Calculated properties

- NiPtSi [Pnma], (101) surface, no spin: r2SCAN meta-GGA surface energy 1.71 J/m2
- monoclinic TlBiCl6(130) surface [C2/m]: vdW-DF3-opt2 surface energy 0.24 J/m2